Simulation summary

Within r2SCAN+rVV10, the (11-20) surface plane of BaRuPtO6 (P312) (film 7.9 angstroms in thickness) (remark: doubtful: it includes the strain energy of another functional's geometry) is found to have a surface energy γ of 1.1 J/m².

The (001) surface plane of marrite (AgPbAsS3) (film 3.6 angstroms in thickness) was studied in HSE06, where its surface energy γ equals 0.2 J/m².

Within r2SCAN, the (001) surface plane of ZrCuSi (Pnma) (film 10.8 angstroms in thickness) is found to have a surface energy γ of 2.4 J/m².

Within MS1, the (10-10) surface of SrPd2In (P63/mmc) (11.9 Å film) (remark: doubtful: it includes the strain energy of another functional's geometry) is found to have a surface energy γ of 1.1 J/m².

The (110) surface plane of Fe3Pt2Ni5 (P4/mmm) (film 7.3 angstroms in thickness) was studied in HSE06 (remark: doubtful: it includes the strain energy of another functional's geometry), where its surface energy γ equals 1.8 J/m².

The (110) surface plane of RuFeAl2 (Fm-3m) (film 6.2 angstroms in thickness) was studied in PBEsol, where its surface energy γ equals 2.4 J/m².

Within PBEsol, the (110) surface of BeCdO2 (I-42d) (9.8 Å film) is found to have a surface energy γ of 1.0 J/m².

Within PBEsol, the (11-20) surface plane of CsPo (P6_3/mmc) (film 12.4 angstroms in thickness) is found to have a surface energy γ of 0.2 J/m².